Simulation summary

Calculations on a F(i)-Zn(Si) pair in Si (charge +1, spin 1, about Cs symmetry, nucleus: Zn with 1 F at 2.09 Å and 3 Si at 2.42 to 2.44 Å, part of the defect, 2.44 Å from the atom with the most spin) with DD-PBE0 on HSE06 geometries (remark: the ground state is unsure; not fully relaxed; sensitive to the k-mesh; the isotropic part lacks core polarization) yield an isotropic hyperfine coupling constant of ⁶⁷Zn of -24.4 MHz and an axial component (A∥ − A_iso)/2 of the ⁶⁷Zn hyperfine tensor of -5.29 MHz. Calculations on the reaction O-[C4H12NSi]* + MoOCl4 → O-MoCl4(O[C4H12NSi])* at a full inhibitor layer of bis(dimethylamino)dimethylsilane (bound by SiMe2(NMe2)2 + H* → SiC4H12N* + C2H7N; 2.1 per nm²) on a-SiO2 (4.1 OH/nm²) (cell footprint 1.45 nm², gas pressure set to 10 Pa) with transition-state theory on r²SCAN+rVV10 (remark: not checked against measurements; one patch of a glass that a learned potential made; the adsorbed precursor is ionized, so this holds only at about one per cell; the product can fall back, so it assumes a further step that takes 1 s; the slab has a lower form; with estimated vibrations) yield a log₁₀ of the net reaction rate per surface site (s⁻¹) at 250 °C, side reactions ignored of -13.7, a log₁₀ of the net reaction rate per surface site (s⁻¹) at 400 °C, side reactions ignored of -13.7 and a log₁₀ of the net reaction rate per surface site (s⁻¹) at 550 °C, side reactions ignored of -13.8. Calculations on a V(O)-V(O) pair in orthorhombic hafnium oxide HfO2 (space group Pca2_1) (minimum-energy configuration at every charge state) with HSE06 (remark: the pair may not be bound; a doubtful electronic state; its two charges lie on unlike sites or axes; a charge isn't stable at this strain; not checked against measurements) yield a Fermi level above E_V at which the stable charge state changes between +4 and +2, with -2% biaxial strain in the (001) plane of 3.709 eV. With transition-state theory on r²SCAN-D4//PBE0-D3(BJ), we obtain for the gas-phase reaction GaMe2(NEtMe) → GaMe2(NHMe) + C2H4 (remark: not checked against measurements) a log10 k∞ (s⁻¹) at 200 °C of -17.0, a log10 k∞ (s⁻¹) at 300 °C of -11.7 and a log10 k∞ (s⁻¹) at 400 °C of -7.9. With optB88-vdW//rev-vdW-DF2, we obtain for the elementary step MoOCl4* → MoCl4* + O* on Cl-covered Mo(110) with 8.0 preadsorbed Cl atoms per nm² (periodic surface cell of 1.12 square nanometres) (remark: the same calculation in rev-vdW-DF2 missed its lab check on clean surfaces' barriers; the layer rearranges into a higher form than its reference, and a lower one may exist; it binds differently on the clean surface) a transition-state destabilization relative to the clean surface, both energies referenced to the gas (positive = less stable) of 4.87 eV. Calculations on a free-standing 1.07 nm thick (0001) film of Ru (space group P63/mmc) (5 atomic layers) with r2SCAN yield a DOS at E_F of 1.13 states/(eV atom). With LAK, we obtain for H-substituted O site in an a-HfO2 stack with TiN(001) electrodes on both sides and 5.2 more O per square nanometre (2.6 Å from the outermost atomic plane of the electrode at interface 1, coordinated by 1 Hf and 1 Ti, 8.6×10¹³ cm⁻²) (remark: one site in one model; the defect moves or rebonds away from this site; not checked against measurements) a formation energy with the electron reservoir at the electrode Fermi level and H2 and O2 molecules as the atomic reservoirs of 3.81 eV. Calculations on wurtzite AlN with Lu on 33.3% of the cation sites ((0001) film at 0% biaxial strain, one quasi-random Al32Lu16N48 cell, single domain) with r²SCAN+rVV10 (remark: not checked against measurements) yield an elastic modulus C11 of 284 GPa, an elastic modulus C12 of 139 GPa, an elastic modulus C13 of 128 GPa, an elastic modulus C33 of 228 GPa and an elastic modulus C44 of 89 GPa. With DD-PBE0 on HSE06 geometries, we obtain for N on Al's site in wurtzite AlN (space group P63mc) (charge -3, spin 1/2, about C1 symmetry, nucleus: N with 1 N at 1.34 Å and 2 Al at 1.81 Å, 1.34 Å from the atom with the most spin) a ¹⁴N Fermi contact hyperfine constant of 12.3 MHz, an axial part b of the ¹⁴N hyperfine interaction (A∥ = a_iso + 2b) of 21.0 MHz, an e²Qq/h (¹⁴N) of -3.77 MHz and an atomic spin population (Voronoi partitioning) of 0.403 electrons. With harmonic transition-state theory on optB88-vdW//rev-vdW-DF2, we obtain for the reaction BHN(C(CH3)(NCH(CH3)2))(CH(CH3)2)* → BN(C(CH3)(NCH(CH3)2))(CH(CH3)2)* + H* on Co(0001) (remark: the same calculation in rev-vdW-DF2 missed its lab check on barriers) a base-10 logarithm of the forward reaction rate constant in s⁻¹ at 200 °C of 8.3, a base-10 logarithm of the forward reaction rate constant in s⁻¹ at 300 °C of 9.0, a base-10 logarithm of the forward reaction rate constant in s⁻¹ at 400 °C of 9.6 and a log10(k_rev/s⁻¹) at 300 °C, per site at unit coverages of 6.2. With rev-vdW-DF2, we obtain for atomic Al adsorbed on Al-terminated θ-CuAl2(001) a net Bader charge of the adsorbate of 0.09 e, a Δφ on adsorption at 1.46 nm² per adsorbate of 0.14 eV and an ω_max of the adsorbate (harmonic) of 203 cm^-1. With ωB97M-V//r²SCAN+rVV10, we obtain for the reaction La(NMe2)* + F* + Ga(NMe2)3(g) → La(NMe2)2* + GaF(NMe2)2(g) at a top La atom (originally bonded to 9 F) on LaF3 surface with (0001) orientation (in-plane supercell area: 1.33 nm2) (remark: not checked against measurements; a state may be metastable) an energy of reaction for ligand uptake of 1.05 eV. With r2SCAN, we obtain for scandium-doped zinc blende AlN, 33.3 at.% on the cation sublattice (cell and ions relaxed to zero stress, single Al32Sc16N48 SQS cell) (remark: not checked against measurements) a ΔE vs. wurtzite (B4) of 43.8 meV per formula unit. Calculations on the gas-phase dissociation NiOF⁺ → NiF⁺ + O with ωB97M-V//ωB97X-D3(BJ) (remark: not checked against measurements; unsure, as CCSD(T) disagrees; the double hybrid and the other functionals disagree; a ground state's spin is unsure) yield a 0 K dissociation energy of 1.43 eV. With HSE06, we obtain for substitutional tin (Sn_Ga) with additional hydrogen near the a-HfO2/a-InGaZnO4 heterointerface (z = 6.2 Å into amorphous InGaZnO4, with z = 0 at interface 1) (remark: one site in one model; not checked against measurements) a binding energy (positive if bound) relative to interstitial H 5.8 Å into the amorphous InGaZnO4, Fermi level at the VBM of amorphous InGaZnO4 of -0.52 eV, a binding energy (positive if bound) relative to interstitial H 5.8 Å into the amorphous InGaZnO4, Fermi level at mid-gap of amorphous InGaZnO4 of -0.52 eV and an E_bind (> 0 if bound) relative to interstitial H 5.8 Å into amorphous InGaZnO4, E_F at CBM (a-InGaZnO4) of -0.52 eV. Calculations on MoO2Cl2 adsorbed on a full inhibitor layer of ethanethiol (bound by EtSH + OH* → C2H5S* + H2O; 4.5 per nm²), less one molecule per cell, on amorphous Al2O3 with 7.2 OH per nm² (1.11 nm² cell, gas at 10 Pa) with transition-state theory on r²SCAN+rVV10 (remark: not checked against measurements; one patch of a glass that a learned potential made; the slab has a lower form; with estimated vibrations) yield a log10 of the equilibrium fractional coverage of the molecular (non-dissociated) precursor state at 400 °C, ignoring its reactions of -5.3.